compound  space group  system  theory  result
Si2CN4  Aea2, no. 41  Si 2p3/2 photoelectron line  HSE06  electron binding energy with the valence band edge E_v taken as zero 99.58 eV
CuPt-ordered In0.5Ga0.5P  R3m, no. 160  P 2p3/2 photoelectron line  HSE06  electron binding energy with the valence band edge E_v taken as zero 128.00 eV
orthorhombic SnSrO3  Pnma, no. 62  Sn 3d5/2 photoelectron line  HSE06  electron binding energy with the valence band edge E_v taken as zero 480.81 eV
V2SrO6  Pnma, no. 62  Sr 3d photoelectron line, reference: strontium, in space group 225  r2SCAN  electron binding energy with the valence band edge E_v taken as zero 130.68 eV; core-level shift -3.52 eV; ΔBE (initial-state contribution) -5.29 eV; final-state part of the XPS binding energy shift 1.77 eV
Ti8SrBa7O24  I4mm, no. 107  Ba 3d photoelectron line, reference: barium, in space group 229  r2SCAN  electron binding energy with the valence band edge E_v taken as zero 777.35 eV; core-level shift -3.15 eV; ΔBE (initial-state contribution) -4.89 eV; final-state part of the XPS binding energy shift 1.73 eV
antimonselite (Sb2Se3)  -  Se 3d photoelectron line, reference: 2H-NbSe2, in space group 194  r2SCAN  electron binding energy with the valence band edge E_v taken as zero 53.23 eV; core-level shift 0.13 eV; ΔBE (initial-state contribution) 0.04 eV; final-state part of the XPS binding energy shift 0.09 eV
ZrSn(PO4)2  C2/m  P 2p core level, reference: CoP, in space group 62  r2SCAN  electron binding energy with the valence band edge E_v taken as zero 131.43 eV; core-level shift 1.93 eV; ΔBE (initial-state contribution) -0.57 eV; final-state part of the XPS binding energy shift 2.50 eV
cuprite Cu2O  -  O 1s photoelectron line  HSE06  electron binding energy with the valence band edge E_v taken as zero 529.41 eV